DFT results

the (112̄0) ordered Hg₀.₅Zn₀.₅Se₀.₅Te₀.₅ surface (#156) (8.6 Å thick) was studied in SCAN, where its IP equals 5.64 eV.
A neutral Al antisite on the Ga site (AlGa) in ordered In₀.₅Ga₀.₂₅Al₀.₂₅N (#6) (32-atom supercell, elemental reference states) was studied in DFT (r2SCAN), where its energy of formation equals -1.95 eV.
The (010) surface of GeSi2N4 (P21/m) (5.9 Å film) was studied in PBE+D3, where its IP equals 6.05 eV.
Within DFT-PBE, ordered Cd₀.₄Zn₀.₆Se₀.₄Te₀.₆ (#160) is found to have a C33 of 82.59 GPa and a C44 of 15.49 GPa.